{"formula": "Ti2PtAl3", "sg": "R-3m, No. 166", "xc": "MACE-MPA-0 (machine-learned potential)", "energy of formation [eV per atom]": -0.70}
{"formula": "TiSnS2Se2", "sg": "P-3m1, No. 164", "xc": "B3PW91", "remark": "doubtful", "computed band gap [eV]": 1.10}
{"formula": "GaAl4N2P3", "sg": "I-4m2, No. 119", "case": "+1% uniaxial strain along [001], other dimensions held", "xc": "HSE", "computed band gap [eV]": 0.56}
{"formula": "Ni6Cu2Zn", "sg": "Fmmm", "xc": "PET-OMat-S (machine-learned potential)", "lowest optical phonon at the zone centre (negative if imaginary) [cm⁻¹]": 157.6}